DFT results

| compound | case | method | remark | result |
|---|---|---|---|---|
| H-transfer step from adsorbed CHCCCHCCHO to the Ir(100) surface, CHCCCHCCHO* → CHCCCHCCO* + H* | - | harmonic transition-state theory on r2SCAN+rVV10//rev-vdW-DF2 | the same calculation in rev-vdW-DF2 missed its lab check on barriers | base-10 logarithm of the forward reaction rate constant in s⁻¹ at 200 °C 6.4; base-10 logarithm of the forward reaction rate constant in s⁻¹ at 300 °C 7.7; base-10 logarithm of the forward reaction rate constant in s⁻¹ at 400 °C 8.6; log10(k_rev/s⁻¹) at 300 °C, per site at unit coverages 5.7 |
| dissociation of adsorbed CH3CH2I into adsorbed CH3CHI and H on CO-precovered Ru(0001) (9.8 CO per nm²) | 1.02 nm² surface supercell | harmonic transition-state theory on r2SCAN+rVV10//rev-vdW-DF2 | the same calculation in rev-vdW-DF2 missed its lab check on clean surfaces' barriers; further bonds break past the saddle | base-10 logarithm of the forward reaction rate constant in s⁻¹ at 200 °C 0.6; base-10 logarithm of the forward reaction rate constant in s⁻¹ at 300 °C 2.6; base-10 logarithm of the forward reaction rate constant in s⁻¹ at 400 °C 4.0 |
| O2_ad → 2 O_ad on Rh(100) | - | harmonic transition-state theory on rev-vdW-DF2 | this method missed its lab check on barriers; it probably has a faster way to split; the saddle is mainly another motion than the bond's breaking | base-10 logarithm of the forward reaction rate constant in s⁻¹ at 200 °C 12.0; base-10 logarithm of the forward reaction rate constant in s⁻¹ at 300 °C 12.1; base-10 logarithm of the forward reaction rate constant in s⁻¹ at 400 °C 12.1; log10(k_rev/s⁻¹) at 300 °C, per site at unit coverages -9.9; log10 of the reactive sticking coefficient at 300 °C 0.0 |